Calculated properties

crystal  system  functional  remark  thermodynamic transition level ε(+2/+1) relative to the Si valence band maximum [eV]  thermodynamic transition level ε(+2/0) relative to the Si valence band maximum [eV]  thermodynamic transition level ε(+1/0) relative to the Si valence band maximum [eV]
near-interface O vacancy in interface model 2 of SiO2 on Si(001)  2-coordinated site (all Si) in amorphous SiO2, 2.5 Å away from interface 1  r2SCAN meta-GGA  one site in one model; one charge is only metastable; the same calculation in HSE06 missed its lab check  -0.76  -1.56  -2.37